DFT results

With MS1, we obtain for Ta₂CrMo₂Fe (C2/m) (remark: doubtful: it includes the strain energy of another functional's geometry) an excess enthalpy over a mechanical mixture of R3̄m Ta₂Cr₃Fe and R3̄m Ta₂Mo₃Fe of 10.92 meV per atom.